Simulation summary

Co<sub>21</sub>Mn<sub>2</sub>B<sub>6</sub> in No. 225, neutral point defect Mn<sub>Co</sub> (14-fold site), 29 atoms/cell / GGA-PBEsol / maximum host-atom displacement Δr<sub>max</sub> 0.042 Å
(010) Al<sub>2</sub>GaInP<sub>4</sub> surface in No. 8, 9.8 Å thick layer / vdW-DF-cx (remark: doubtful: it includes the strain energy of another functional's geometry) / surface energy σ 1.00 J m⁻²